ordered InSe0.75S0.25 (space group P63mc, #186) was studied in r2SCAN+rVV10, where its bulk modulus equals 29 GPa. Within DFT (r2SCAN), CaTlBi2 (space group P4/mmm, #123) is found to have a bulk modulus of 41 GPa. Sc2BiTe (space group R-3m, #166) was studied in DFT (r2SCAN), where its bulk modulus equals 64 GPa. Within DFT (r2SCAN), Ho3Cu4Ge4 (space group Immm, #71) is found to have a bulk modulus of 110 GPa. GdMg2Ir (space group Cmcm) was studied in r2SCAN+rVV10, where its bulk modulus equals 75 GPa. Within r2SCAN+rVV10, Ho3CBi (space group Pm-3m) is found to have a bulk modulus of 86 GPa. Within r2SCAN+rVV10, Na3GdI6 (space group C2, #5) is found to have a bulk modulus of 13 GPa. Sc15MgC8 (space group P3m1) was studied in DFT (r2SCAN), where its bulk modulus equals 79 GPa. Within r2SCAN+rVV10, Bi7CoSb24S48 (space group P1, #1) is found to have a bulk modulus of 28 GPa. Ba3Pb2O7 (space group I4/mmm, #139) was studied in DFT (r2SCAN), where its bulk modulus equals 105 GPa. Within r2SCAN+rVV10, NaBa2O (space group Cmme, #67) is found to have a bulk modulus of 11 GPa. ordered Mg0.625Hg0.375 (space group P63/mcm, #193) was studied in DFT (r2SCAN), where its bulk modulus equals 47 GPa. ZrTa3B4 (space group Pmm2) was studied in DFT (r2SCAN), where its bulk modulus equals 262 GPa. Within DFT-PBEsol, La2Zn5In (space group Amm2, #38) is found to have a bulk modulus of 70 GPa. Within DFT (r2SCAN), Al32AsN31 (space group P-43m, #215) is found to have a bulk modulus of 202 GPa. Ti5AlPb2 (space group I4/mcm, #140) was studied in DFT (r2SCAN), where its bulk modulus equals 105 GPa.